{"compound": "a-SiO2 with 4.1 F/nm²", "system": "ligand transfer F* + Ga(NMe2)3 → NMe2* + GaF(NMe2)2, which hands NMe2 to a top Si atom (originally bonded to 3 O and 1 F), simulation cell with a 1.45 nm² cross-section parallel to the surface", "method": "rev-vdW-DF2//r²SCAN+rVV10", "remark": "not checked against measurements; one patch of a glass that a learned potential made; the surface is metastable, as it has a lower form", "adsorption energy of the reactant in the initial state, negative when bound [eV]": -0.98}